Calculated properties

Calculations on BaCdOS in #186 with r²SCAN+rVV10 yield a magnetic moment of 0.00 μ_B/atom.
With r²SCAN+U, we obtain for LiFeVO4F in P-1 a magnetic moment of 0.00 μ_B/atom.
Calculations on CaGa2As2 in #166 with HSEsol yield a magnetic moment of 0.00 μ_B/atom.
Calculations on Na4SnS4 in P-421c with PBE yield a magnetic moment of 0.00 μ_B/atom.
Calculations on FeAg7O2 in #166 with r²SCAN yield a magnetic moment of 0.00 μ_B/atom.
With r²SCANh, we obtain for Zn2Be3Se5 in #5 a magnetic moment of 0.00 μ_B/atom.
Calculations on RbCdHfF7 in #63 with r²SCAN+rVV10 yield a magnetic moment of 0.00 μ_B/atom.
With r²SCAN, we obtain for PdBr2 in #12 a magnetic moment of 0.00 μ_B/atom.
With r²SCAN, we obtain for YAg4Si2 in Cmmm a magnetic moment of 0.00 μ_B/atom.
With PBE, we obtain for NaCoCrF6 in #7 a magnetic moment of 0.00 μ_B/atom.
Calculations on Mo2Cl9 in #1 with r²SCAN+U+rVV10 yield a magnetic moment of 0.00 μ_B/atom.
Calculations on GdAuAl3 in #123 with r²SCAN (remark: the magnetic order is undecided) yield a magnetic moment of 0.00 μ_B/atom.
With r²SCAN+D3, we obtain for C2N4S2 in #12 a magnetic moment of 0.00 μ_B/atom.
With r²SCAN, we obtain for CaTa2N2 in #166 a magnetic moment of 0.00 μ_B/atom.
Calculations on Lu2RhAu3In2 in #115 with r²SCAN yield a magnetic moment of 0.00 μ_B/atom.
With r²SCAN, we obtain for Li6BBiN2 in P1 a magnetic moment of 0.00 μ_B/atom.
With r²SCAN, we obtain for LuPaO4 in #12 a magnetic moment of 0.00 μ_B/atom.
With r²SCAN, we obtain for Hf2RhAuSn2 in #115 a magnetic moment of 0.00 μ_B/atom.
Calculations on A15 Mo3Ir with r²SCAN yield a magnetic moment of 0.00 μ_B/atom.
Calculations on Mn2Pt5O12 in P-1 with r²SCAN+U+rVV10 yield a magnetic moment of 0.00 μ_B/atom.
Calculations on CrRh2VO6 in #146 with r²SCAN yield a magnetic moment of 0.50 μ_B/atom.
With PBE, we obtain for Cs3EuI5 in #140 a magnetic moment of 0.78 μ_B/atom.
With r²SCAN, we obtain for Fe(CN)2 in #12 a magnetic moment of 0.00 μ_B/atom.
With PBE, we obtain for LaNiAs in #194 a magnetic moment of 0.00 μ_B/atom.